First-principles data

cubic Y2O3 (Ia-3), Co dopant on an Y site (Co(Y)), Y site with 6 O ligands, mean bond length 2.28 Å, net spin moment 3 μB when the charge is +1 and 4 μB when it is 0, metastable geometry at charge +1
functional: HISS
remark: the same atoms are lower as another defect; such values missed their lab check
reorganisation energy λ for q = +1, starting at the q = 0 equilibrium geometry: 0.94 eV
Huang–Rhys factor in charge state +1, starting from the geometry of charge state 0: 23
effective phonon energy ħΩ in charge state +1, along the +1/0 configuration coordinate: 34 meV
reorganisation energy λ for q = 0, starting at the q = +1 equilibrium geometry: 1.29 eV
Huang–Rhys factor in charge state 0, starting from the geometry of charge state +1: 35
effective phonon energy ħΩ in charge state 0, along the +1/0 configuration coordinate: 32 meV

4H-SiC, P dopant on a C site complexed with a P dopant on a Si site (P(C)–P(Si)), at the h site of C and the k site of Si, spin moment 0 μB in charge state +2 and 1 μB in charge state +1
functional: DFT-r2SCAN
remark: one charge is never the lowest (negative U); the pair isn't bound at some charges; such values missed their lab check
reorganisation energy λ for q = +2, starting at the q = +1 equilibrium geometry: 0.70 eV
Huang–Rhys factor in charge state +2, starting from the geometry of charge state +1: 12
effective phonon energy ħΩ in charge state +2, along the +2/+1 configuration coordinate: 53 meV
effective phonon energy ħΩ in charge state +1, along the +2/+1 configuration coordinate: 41 meV
0 K emission peak width (FWHM) for capture of a VBM hole by the +1 charge state: 0.51 eV

monoclinic HfO2 (P2_1/c), Ba dopant on a Hf site complexed with a Ta dopant on a Hf site (Ba(Hf)–Ta(Hf)), net spin moment: 1 μB for charge -2, 2 μB for charge -3
functional: DFT-r2SCAN
remark: the spin is unsure; the pair isn't bound at some charges; one charge would lose its carrier to a band; such values missed their lab check
reorganisation energy λ for q = -2, starting at the q = -3 equilibrium geometry: 0.72 eV
Huang–Rhys factor in charge state -2, starting from the geometry of charge state -3: 16
effective phonon energy ħΩ in charge state -2, along the -2/-3 configuration coordinate: 35 meV
effective phonon energy ħΩ in charge state -3, along the -2/-3 configuration coordinate: 31 meV

α-Al2O3 (R-3c), Si on Al's site next to interstitial H, net spin 0 μB at charge 0 and 1 μB at charge -1
functional: DFT-r2SCAN
remark: from an extrapolated curve; such values missed their lab check
reorganisation energy λ for q = -1, starting at the q = 0 equilibrium geometry: 1.73 eV
Huang–Rhys factor in charge state -1, starting from the geometry of charge state 0: 24